Crystal  Space group  System  Theory  Electron affinity (EA) [eV]
potassium gallium selenide (KGaSe2)  C2/c, monoclinic  (001) slab, t_film = 10.7 Å  HISS  2.45
(001) dilithium oxide surface  P4_2/mnm, tetragonal  t_film = 10.7 Å  LDA  2.07
rubidium palladium hydride (Rb2PdH4)  I4/mmm, tetragonal  (100) slab, t_film = 9.0 Å  SOGGA  1.97
Rb2ZrBr6  Fm-3m  (111) surface, 6.1 Å film  PBEsol  3.54
(11-20) Sr2SbBr surface  R-3m, rhombohedral  t_film = 4.7 Å  HSE06  2.41
cesium molybdenum sulfide (CsMo3S3)  P6_3/m, hexagonal  (0001) slab, t_film = 8.8 Å  r2SCAN  3.98
plumbous chloride  -  film with its surfaces parallel to the (001) planes, approximately 9 Å thick, with F on the outermost Cl sites  PBEsol  2.65
(100) zinc tantalate surface  Imm2, orthorhombic  t_film = 8.4 Å  r²SCAN+rVV10  3.52